Calculated properties

We ran GGA-PBEsol on γ-Ba$_4$Ta$_2$O$_9$ (P6$_3$/m, #176) ([1$\bar{1}$00] axis strained uniaxially by +2.4%) and found that its strain energy is 2.727 meV atom⁻¹ and its uniaxial stress (tension positive) is 2.189 GPa.
When Ga$_2$Al$_4$P$_5$As (P3m1, #156) (-1.5% isotropic strain within the (0001) plane) is calculated with r2SCAN+D3(BJ), the strain energy is 6.190 meV atom⁻¹ and the mean in-plane normal stress in the tension-positive convention is -3.198 GPa.
When LiSc$_2$BiO$_6$ (R3, #146) (-0.75% isotropic strain within the (0001) plane) is calculated with r²SCAN, the strain energy is 1.111 meV atom⁻¹ and the mean in-plane normal stress in the tension-positive convention is -2.046 GPa.
We ran optB88-vdW on 2H graphite (carbon) ([11$\bar{2}$0]–[0001] shear strain: +1.5%) and found that its strain energy is 0.030 meV atom⁻¹ and its τ$_{shear}$ is 0.070 GPa.
We ran MACE-MPA-0 (machine-learned potential) on Pd6NiAg (P4/mmm) (+1% uniaxial strain along [001]) and found that its strain energy is 0.339 meV atom⁻¹ and its uniaxial stress (tension positive) is 0.726 GPa.
We ran N12 on ordered Cu2CdGeSe0.5S0.5Te3 (Cm) ((001) in-plane biaxial strain of +3%, no out-of-plane cell relaxation) and found that its strain energy is 15.20 meV atom⁻¹ and its mean in-plane normal stress in the tension-positive convention is 3.097 GPa.
When O1-nickel dioxide (P$\bar{3}$m1, #164) ([0001] axis strained uniaxially by -1.5%) is calculated with r2SCAN+D3(BJ), the strain energy is 0.281 meV atom⁻¹ and the uniaxial stress (tension positive) is -0.636 GPa.
We ran PET-OMat-S (machine-learned potential) on Ni$_6$SiGe (P4/mmm, #123) ([100] axis strained uniaxially by +1%) and found that its strain energy is 0.677 meV atom⁻¹ and its uniaxial stress (tension positive) is 1.959 GPa.
When YAlGeO5 (Pbam) (+4.5% biaxial strain in the (010) plane) is calculated with GGA-PBEsol, the strain energy is 39.78 meV atom⁻¹ and the mean in-plane normal stress in the tension-positive convention is 12.21 GPa.
When Ag2Li2TiS4 (I-42m) (-1% uniaxial strain along [001]) is calculated with PET-OMat-S (machine-learned potential), the strain energy is 0.216 meV atom⁻¹ and the uniaxial stress (tension positive) is -0.313 GPa.
When Pb$_3$SnSe$_2$Te$_2$ (P4/mmm, #123) (uniaxial ε_[110] = +1.5%, ε$_⊥$ = 0) is calculated with r²SCAN, the strain energy is 2.544 meV atom⁻¹ and the uniaxial stress (tension positive) is 1.688 GPa.
When andalusite (Al$_2$SiO$_5$) ([100]–[001] shear strain: +1.8%) is calculated with PET-MAD-S 1.6 (machine-learned potential), the strain energy is 0.875 meV atom⁻¹ and the τ$_{shear}$ is 1.437 GPa.
When Co$_7$Ni$_5$ (Pmm2, #25) ([001] axis strained uniaxially by +3%) is calculated with HSE (remark: doubtful), the strain energy is -40.57 meV atom⁻¹ and the uniaxial stress (tension positive) is 2.630 GPa.
We ran SevenNet-0 (machine-learned potential) on Mo$_4$Ir$_2$PtAg (Pmm2, #25) (+2.25% isotropic strain within the (001) plane) and found that its strain energy is 14.74 meV atom⁻¹ and its mean in-plane normal stress in the tension-positive convention is 6.617 GPa.
When chalcopyrite-type zinc tin antimonide (uniaxial ε_[100] = +3%, ε$_⊥$ = 0) is calculated with BEEF-vdW, the strain energy is 4.943 meV atom⁻¹ and the uniaxial stress (tension positive) is 1.609 GPa.
When InCuTiCl6 (P312) (+1.5% biaxial strain in the (0001) plane, other dimensions held) is calculated with r²SCAN, the strain energy is 1.598 meV atom⁻¹ and the mean in-plane normal stress in the tension-positive convention is 0.875 GPa.